| crystal | symmetry | case | functional | remark | result |
|---|---|---|---|---|---|
| GaSrPO | P3m1, no. 156 | - | DFT (PBEsol) | - | hole mass (harmonic mean over directions) 0.253 m_e; shear modulus (Hill average) 39.72 GPa; Young's modulus (Hill average) 101.0 GPa; elastic constant C11 145.7 GPa; elastic constant C12 48.69 GPa |
| BeMg3S2Se2 | R3m, no. 160 | - | r2SCAN meta-GGA | - | hole mass (harmonic mean over directions) 0.660 m_e |
| Ca4AsTe2Cl | I4/mmm, no. 139 | - | AK13 | doubtful | hole mass (harmonic mean over directions) 1.151 m_e |
| InScO3 | Pmn21, no. 31 | - | r2SCAN+D3(BJ)-ATM | doubtful | hole mass (harmonic mean over directions) 1.911 m_e |
| HfGeO4 | I41/amd, no. 141 | - | DFT (PBEsol) | - | hole mass (harmonic mean over directions) 2.311 m_e; shear modulus (Hill average) 91.61 GPa; Young's modulus (Hill average) 240.9 GPa; elastic constant C11 384.9 GPa; elastic constant C12 83.35 GPa |
| BiAlSr2O6 | I4/m, no. 87 | - | HSE06 hybrid DFT | doubtful | hole mass (harmonic mean over directions) 1.217 m_e |
| ZnAu2SiSe2Te2 | C2, no. 5 | - | TASK | doubtful | hole mass (harmonic mean over directions) 0.764 m_e |
| Ca2AuN | R3m | - | r2SCAN meta-GGA | doubtful | hole mass (harmonic mean over directions) 3.198 m_e |
| Mg2HgZnS4 | R3m | - | DFT (PBEsol) | - | hole mass (harmonic mean over directions) 0.424 m_e; shear modulus (Hill average) 19.02 GPa; Young's modulus (Hill average) 51.77 GPa; elastic constant C11 92.45 GPa; elastic constant C12 47.80 GPa |
| InSc6N7 | R-3, no. 148 | - | EV93 | - | hole mass (harmonic mean over directions) 0.459 m_e |
| ZnCdC2N4 | R-3m | 1 + 1 superlattice | DFT (PBEsol) | doubtful | hole mass (harmonic mean over directions) 0.674 m_e |
| PbSr2O4 | I4/mmm, no. 139 | - | DFT (PBEsol) | - | hole mass (harmonic mean over directions) 1.428 m_e |
| HgMgS2 | R-3m, no. 166 | - | r2SCAN meta-GGA | - | hole mass (harmonic mean over directions) 1.051 m_e |
| Ba2TeCl2 | P-3m1, no. 164 | - | r2SCAN meta-GGA | doubtful | hole mass (harmonic mean over directions) 1.756 m_e |
| BiZnK2Cs2P | R3m, no. 160 | - | r2SCAN meta-GGA | - | hole mass (harmonic mean over directions) 1.494 m_e; highest zone-centre vibration of the computed cell 390.5 cm⁻¹; energy of mixing from Cs2K2ZnP2 and Cs2K2ZnBi2 in the R-3m structure 11.05 meV/atom |
| Pt2ZrHfS8 | C2/m, no. 12 | - | vdW-DF | doubtful | hole mass (harmonic mean over directions) 0.912 m_e |